Simulation summary

We ran HSE06 hybrid DFT on the (11-20) facet of AsCNbTi (P-3m1) (4.9 Å thick film) (remark: doubtful: it includes the strain energy of another functional's geometry) and found that its surface energy γ is 2.4 J/m2.

When the (001) facet of CSiTi3 (Pnma) (5.9 Å thick film) is calculated with r2SCAN meta-GGA, the average nearest-neighbour interatomic distance is 2.175 Å, the slab thickness between the outermost nuclei is 4.775 Å and the smallest interatomic separation is 2.021 Å.

When F4O2Rb2Te (I4/m) is calculated with SevenNet-l3i5 (machine-learned potential), the wavenumber of the lowest-lying optical phonon at the Brillouin zone centre (negative if imaginary) is 59.47 cm-1.

We ran HSE06 hybrid DFT on Si substituting for Ge in clinopyroxene GeMgO3 (C2/c) (1/8 substitution) and found that its a-axis length is 9.596 Å, its unit cell dimension b is 8.952 Å, its lattice constant c is 5.145 Å, its average nearest-neighbor distance at the 4-coordinate dopant site is 1.646 Å and its atomic volume change ΔΩ/Ω0 is -0.845 %.